Compound & Space group & Case & Functional & Remark & Result \\
\hline
gas-phase dissociative electron attachment e⁻ + SeMe(OSiMe3) → SeMe⁻ + OSiMe3 & - & - & PBE0-D3(BJ)//ωB97X-D3(BJ) & not checked against measurements & thermochemical threshold at 0 K 1.06 eV \\
Mg/Ge co-doped rocksalt GaN with 4.17% Mg and 4.17% Ge on the cation sites & - & fully relaxed Ga$_{44}$Mg$_{2}$Ge$_{2}$N$_{48}$ supercell, one special quasi-random structure & DFT (LDA) & not checked against measurements & lattice parameter a 4.186 Å \\
Si$_{28}$B$_{6}$P$_{4}$O$_{75}$ model of BPSG with three B and two P for every 14 Si & - & reaction B-O + CH3OH → B-OCH3 + H-O of one molecule with one B-O bond, local environment of one typical 1.35 Å bond: 3 O around the attacked B, 1 B and 1 Si around the departing O, with a 149° bond angle at the latter & PBE0-D3(BJ) on r2SCAN+rVV10 geometries & not checked against measurements; the glass is a bond-switching model; the energy may include a settling of the glass & ΔE(free molecule + empty glass → pre-reaction complex) 0.00 eV \\
F/O/Ir(111) with θ_O = 0.25 ML (fcc, 2×2) and 15.7 F nm⁻² & - & A = 1.02 nm² per surface cell & r2SCAN+rVV10 & a rebuilt layer, which a real surface needn't reach; this method missed its lab check on level shifts & surface work function 8.34 eV; Φ(modified) − Φ(unmodified) 2.58 eV \\
rutile (TiO$_{2}$) & - & osmium-for-titanium substitution, charge 0, spin 1, about D2h symmetry, nucleus: O with 3 Ti at 1.90 to 1.99 Å, 5.39 Å from the atom with the most spin, mean of 4 alike & PBEsol on HSE06 geometries & - & ¹⁷O hyperfine coupling (A$_{xx}$ + A$_{yy}$ + A$_{zz}$)/3 -0.24 MHz; ¹⁷O dipolar hyperfine coupling T (A∥ = a$_{iso}$ + 2T) -0.31 MHz; Voronoi spin population of the atom 0.004 electrons \\
β-Ga$_{2}$O$_{3}$ & C2/m & pair made of an aluminum-for-gallium substitution and a magnesium-for-gallium substitution, charge +1, spin 1, on the Ga site with 6 O at a mean 2.00 Å and the Ga site with 6 O at a mean 2.00 Å, about C1 symmetry, nucleus: Ga with 6 O at 1.93 to 2.11 Å, 2.11 Å from the atom with the most spin & DD-PBE0 on HSE06 geometries & the isotropic part lacks core polarization & isotropic hyperfine parameter a(⁶⁹Ga) -19.0 MHz; axial hyperfine coupling constant b of ⁶⁹Ga (with A∥ = a + 2b) 0.20 MHz \\
corundum (Al$_{2}$O$_{3}$) & - & tungsten-for-aluminum substitution, spin-polarized, total moment 1 μB at charge state +2 and 2 μB at charge state +1 & HSE06 + one-dimensional multiphonon theory & a lower state was found; from an extrapolated curve; such values missed their lab check badly, and real capture can be far faster & σ$_{p}$ (direct multiphonon, 300 K, q = +1) 2.1e-24 cm²; σ$_{p}$ (direct multiphonon, 450 K, q = +1) 1.5e-23 cm²; hole capture coefficient C$_{p}$ at 300 K by direct multiphonon capture, initial charge state +1 1.7e-17 cm³/s; E$_{a}$ of the hole-capture cross-section σ$_{p}$(T) around 300 K (initial charge state q = +1) 0.11 eV \\
amorphous gallium-zinc oxide (2:1 Ga:Zn) & - & H atom (neighbours Ga at 1.56 Å (which has 3 O), Ga at 2.04 Å (4 O); nearest O at 2.35 and 2.44 Å) at interstitial H (charge -1; as H on metal; nearest metals Ga at 1.6 Å, Ga at 2.0 Å, Ga at 2.5 Å, Ga at 3.1 Å and Zn at 3.4 Å) & HSE06 on r2SCAN geometries & such values missed their lab check, which had only other elements; a learned potential made the glass; usually not the lowest form at this charge & nuclear quadrupole coupling constant C_Q of ²H 0.089 MHz; asymmetry parameter η of the electric field gradient tensor 0.09 \\
β-ZrF$_{4}$(100) carrying one extra ZrF$_{4}$ formula unit & - & reaction Zr* + 4 F* + 2 Htfac(g) → ZrF2(tfac)2(g) + 2 HF(g) (tfac = trifluoroacetylacetonate) at the added Zr atom (originally bonded to 6 F), A = 1.54 nm² per surface cell & r2SCAN+rVV10 & this method missed its lab check on which materials etch & net reaction energy per atom removed 1.62 eV \\
Ge(100)-(2×1), with one OH and one H on each dimer, and every OH on the same side of the row & - & Cl atom (in AlCl2; bonded to Al; one of 2 alike) of the adsorbed product of the step O-H* + AlCl3 → O-AlCl2* + HCl, coverage 0.78 per nm² & PBEsol ΔSCF on r2SCAN+rVV10 geometries & not checked against measurements; the product may have lower forms & chemical shift ΔE$_{b}$ of the chlorine 2p3/2 binding energy relative to chlorine bonded to aluminum in AlCl$_{3}$ vapour -2.75 eV \\
4H-SiC & - & pair made of a sulfur-for-carbon substitution and a carbon monovacancy, hk configuration on C sites, total magnetic moment 0 μ_B for q = +2 and 1 μ_B for q = +1 & HISS & such values missed their lab check & vertical optical emission energy, conduction band to defect, charge +2 before capture 0.98 eV; vertical excitation energy from the defect level to the CBM, initial charge state +1 2.61 eV; classical (Franck-Condon) emission energy for radiative hole capture at charge +1 1.07 eV; vertical optical transition energy for hole ionization at q = +2 2.70 eV \\
clean ZrN(100) & - & etch step CH3F(g) → CH3 (on 1 Zr) + F (on 1 Zr) (CH3F breaking its C-F bond), A = 1.36 nm² per surface cell & r2SCAN+rVV10 & - & transition-state Bader charge of the reacting C atom 0.17 e; transition-state Bader charge of the reacting F atom -0.66 e \\
gas-phase dissociative ionization e⁻ + TiPh(OMe)3 → TiPh(OMe)2⁺ (rearranged) + OCH3 + 2 e⁻ & - & - & B2GP-PLYP-D3(BJ)//ωB97X-D3(BJ) & not checked against measurements & thermochemical threshold at 0 K 10.59 eV \\
AlAs & F-43m & recoiling Al atom, bonded to 4 As, 144-atom cell at 0 K, kicked about 3° off [100], 53° from pointing at a bonded neighbour, on a line that passes 1.8 Å from the As atom 4.3 Å ahead & r2SCAN molecular dynamics & not checked against measurements & stored defect energy after relaxation (24.8 eV PKA) 6.60 eV \\
amorphous In-Ga-Zn-O (In:Ga:Zn = 1:1:2) & - & O atom (bonded to 2 In and 2 Zn; to 2 In and 1 Zn without the defect; 3.90 Å from the defect) at interstitial H (charge +1; as a hydroxyl; nearest metals Zn at 2.4 Å, Zn at 2.6 Å, Zn at 2.8 Å, Ga at 2.9 Å and In at 3.0 Å) & DFT-r2SCAN & such values missed their lab check; a learned potential made the glass; includes a lasting rearrangement of the glass & ¹⁷O quadrupolar coupling constant C_Q -1.90 MHz; asymmetry parameter η of the electric field gradient tensor 0.70 \\
amorphous In-Ga-Zn-O (In:Ga:Zn = 1:1:4) & - & Zn atom (bonded to 4 O; 3.35 Å from the defect) at interstitial H (charge -1; as a hydroxyl; nearest metals Zn at 2.3 Å, Zn at 2.7 Å, Zn at 2.7 Å, Ga at 2.8 Å and In at 2.8 Å) & DFT-r2SCAN & such values missed their lab check; a learned potential made the glass; metals trap two of the electrons, and in HSE06 such forms are almost never as stable as charge +1; includes a lasting rearrangement of the glass & C_Q(⁶⁷Zn) 25.7 MHz; asymmetry parameter η of the electric field gradient tensor 0.68 \\
Ni_Al substitutional defect at the coincidence interface between Al$_{3}$Sc(111) and O-terminated SiO$_{2}$(0001) (α-quartz) & - & 1 solute per 0.87 nm², 3:4 surface unit cell match, twist angle 30°, SiO$_{2}$ strain 1.7% and 1.7% & RPBE & the same calculation in r2SCAN missed its lab check; an idealized interface, with no sites tried inside the SiO2; the partner has distorted; a lower structure may exist; the conductor would break within itself first; the fracture surfaces are metastable; the bare oxygen-rich face may have a lower form & Rice-Wang ΔW$_{sep}$ per solute, solute retained on the cleaved Al$_{3}$Sc surface (< 0 embrittling) 1.13 eV \\
polar orthorhombic (Pca21) HfO2 with Ba on 6.25% of the cation sites and Nb on 12.5% of the cation sites & - & stress-free, one quasi-random Hf26Nb4Ba2O64 cell & r2SCAN+rVV10 & - & average volume per cation 33.81 Å3; average polar anion displacement relative to the fluorite structure 0.301 Å \\
gaseous Ru(allyl)I(CO) & - & name: (allyl)(carbonyl)iodoruthenium & G0W0@ωB97X-D3(BJ)//ωB97X-D3(BJ) & not checked against measurements & BE of occupied level 13 (levels counted from the highest, degeneracies grouped) 15.9 eV; BE of occupied level 14 (levels counted from the highest, degeneracies grouped) 17.4 eV; BE of occupied level 15 (levels counted from the highest, degeneracies grouped) 18.8 eV; BE of occupied level 16 (levels counted from the highest, degeneracies grouped) 19.7 eV; BE of occupied level 17 (levels counted from the highest, degeneracies grouped) 20.1 eV; BE of occupied level 18 (levels counted from the highest, degeneracies grouped) 22.7 eV \\
an SnS-type monolayer of SnSiSeTe (Si and Te above, Sn and Se below) & - & in a form with the polar displacement turned along the zigzag axis, on the polar form's lattice & DFT-r2SCAN & not checked against measurements; the gap closes away from the polar form, so it's sensitive to the k-mesh & ΔE vs. the polar structure 239.56 meV per 4-atom cell \\
the reaction Al(EtCp)I* → AlI* + (EtCp)* on Al-terminated NiAl(100) & - & - & r2SCAN+rVV10//rev-vdW-DF2 & the same calculation in rev-vdW-DF2 missed its lab check; an adsorbate's ring lies on the surface, and has nearly left its metal; the barrier may be far too high, as the path may not begin at the reactant's lowest pose & forward barrier E$_{a}$,fwd, referenced to the adsorbed reactant 0.52 eV \\
hydroxylated m-ZrO$_{2}$($\bar{1}$11) at a bridging OH coverage of 4.5 nm⁻² & - & surface Zr atom (bonded to 6 O, and to C of the adsorbate; 1.6 Å below the adsorbate-free surface's top heavy atom) beside intact adsorbed CO, at a coverage of 0.75/nm² & r2SCAN on r2SCAN+rVV10 geometries & - & Q$_{Bader}$ of Zr (ground state) 2.62 e; final-state Bader charge of Zr, including the core-hole charge 2.68 e \\
bare Si(100), with buckled dimers (p(2×2)) & - & reaction GaEt3 → GaEt2* + Et* (dissociative adsorption), 1.18 nm² cell & r2SCAN+rVV10 & not checked against measurements & binding energy of the reactant to the surface (negative if bound) -1.35 eV; reaction energy relative to the separated reactants -3.18 eV; ΔE from the isolated reactants to the product at the lowest-energy site found -3.34 eV \\
a Ga vacancy near the interface of Al2O3 on In0.5Ga0.5As(110) & - & 5.0 Å into the In0.5Ga0.5As from interface 1, the upper (110) face of In0.5Ga0.5As against Al2O3, at a site bonded to 4 As & DFT-HSE06 & one site in one model; this method missed its lab check & a$_{iso}$ (75As, atom with the most spin, q = -2) 223.0 MHz \\